DFT results

Calculations on Sr3Au2In (P4/mmm) with r²SCAN yield a width of the hyperbolic region of 0.00 eV and an average interband ε₂ between 800 and 2500 nm of 24. With r²SCAN, we obtain for Ac(OH)S (P3m1) a theoretical direct band gap of 2.50 eV and a theoretical Eg (with SOC) of 2.40 eV. Calculations on AuSn2Bi (R3m) with r2SCAN+rVV10 yield a distance between the nearest gold and tin atoms of 2.81 angstrom and a distance between the nearest tin and bismuth atoms of 3.15 angstrom. Calculations on LaCu6Zn6 (Immm) with r²SCAN yield a Bader volume averaged over La sites of 20.5 Å^3, a Bader volume averaged over Cu sites of 13.7 Å^3 and a Bader volume averaged over Zn sites of 14.3 Å^3. Calculations on C12H11Br2HgN3O2 (P-1) with r2SCAN+rVV10 yield a distance between the nearest nitrogen and hydrogen atoms of 1.01 angstrom, a distance between the nearest carbon and hydrogen atoms of 1.08 angstrom, a distance between the nearest carbon and oxygen atoms of 1.22 angstrom, a distance between the nearest carbon and nitrogen atoms of 1.33 angstrom, a distance between the nearest mercury and nitrogen atoms of 2.45 angstrom and a distance between the nearest mercury and bromine atoms of 2.49 angstrom. With HSE06, we obtain for C24H22FeN4O2 (P-1) a theoretical band gap of 4.39 eV. Calculations on FeCo4Ge (C2/m) with r²SCAN yield a stiffness coefficient c11 of 289 GPa, a stiffness coefficient c12 of 156 GPa, a stiffness coefficient c13 of 117 GPa, a stiffness coefficient c22 of 253 GPa, a stiffness coefficient c23 of 149 GPa and a stiffness coefficient c33 of 262 GPa. Calculations on Ba2BiF8 (Imm2) with r²SCAN yield a stiffness coefficient c44 of 26.1 GPa, a stiffness coefficient c55 of 27.6 GPa and a stiffness coefficient c66 of 44.1 GPa. Calculations on Zr4AuC3 (P63/mmc) with r²SCAN yield a bulk modulus −V(∂P/∂V) of 181 GPa. With r²SCAN, we obtain for SrCa2Ag4 (Immm) an average QTAIM charge of Sr of 1.40 e, an average QTAIM charge of Ca of 1.35 e and an average QTAIM charge of Ag of -1.03 e. Calculations on CaTe2 (Pa-3) with r2SCAN+rVV10 yield an energy separation ΔE to the next valence band of 0.00 eV. With r²SCAN, we obtain for Cs2RbPu3F12 (R-3m) an electron density-of-states effective mass of 19 m_e, a NC (300 K) of 2.1e+21 cm^-3, a CB1–CB2 separation within the CBM spin channel of 0.00 eV, a ΔE from CBM to opposite-spin CBM of 0.62 eV, an effective hole mass of 45 m_e and a density of states effective mass of holes of 18 m_e. With r2SCAN+U shifted to the HSE06 gap, we obtain for Ca2AgNi2V3O12 (I41/acd) a n(0) of 2.11, a high-frequency dielectric constant ε∞ of 4.46, a 589 nm refractive index of 2.18, a zero-frequency electronic birefringence Δn(0) of 0.016, a birefringence at 589 nm of 0.017 and an Abbe's number of 22. With r2SCAN+rVV10, we obtain for C12H10N2NiO4 (C2/c) an electron occupation of the 2p subshell per nitrogen atom of 3.6, a normalized first moment of the occupied N 2p projected density of states about the VBM of -5.43 eV, an electron occupation of the 1s subshell per hydrogen atom of 0.7, a normalized first moment of the occupied H 1s projected density of states about the VBM of -6.78 eV, an electron occupation of the 3d subshell per nickel atom of 8.3 and a normalized first moment of the occupied Ni 3d projected density of states about the VBM of -1.42 eV. With r²SCAN, we obtain for YPdPt2 (P4/mmm) a nearest-neighbour Pt–Pt distance of 2.87 angstrom and a distance between the nearest yttrium and palladium atoms of 2.87 angstrom. Calculations on Cu11Mn13O32 (C2/m) with r2SCAN+U yield a theoretical band gap of 0.00 eV. Calculations on La2RuIn (Cmcm) with r²SCAN yield an electron occupation of the 5s subshell per indium atom of 1.3, a centroid of the occupied In 5s PDOS (EF = 0) of -5.36 eV, an electron occupation of the 5p subshell per indium atom of 1.9 and a centroid of the occupied In 5p PDOS (EF = 0) of -1.65 eV. Calculations on TlCdF3 (thallium cadmium trifluoride) (R3c) with r²SCAN yield an electron density-of-states effective mass of 1.4 m_e, a NC (300 K) of 4e+19 cm^-3, an E_CB2 − E_CB1 of 1.13 eV, an effective hole mass of 2.9 m_e, a density of states effective mass of holes of 8.4 m_e and a VB effective density of states at 300 K of 6.1e+20 cm^-3. Calculations on Ta3VB8 (P6/mmm) with r²SCAN yield a ρλ product along the least favorable axis of 9.45 ×10⁻¹⁶ Ω m². Calculations on La2Ni2Ga (Cmmm) with r²SCAN yield an atomic volume of 21.5 Å³ per atom. With r²SCAN, we obtain for Li2UTi2S6 (C2/m) a theoretical band gap of 0.00 eV. Calculations on K2Pd3US6 (Fmmm) with r²SCAN yield a magnetic moment per atom of 0.17 Bohr magnetons per atom. With r2SCAN+U, we obtain for LiGaCrO4 (C2/c) a magnetic moment at the Cr site of 1.75 μB. With r²SCAN, we obtain for LaNi4Cu8 (I4/mmm) a magnitude of CQ(Ni) of 11.6 MHz and a highest Ni NQR frequency of 6.66 MHz.